Computed values

r2SCAN predicts that a junction of two bcc Mo(110) electrodes separated by B at 7.1 atoms per nm² (listed in order from bottom to top, close-packed rows aligned in plane) (remark: an idealized interface) has a Bader charge per area on the B (positive = electron loss) of -5.0 e/nm².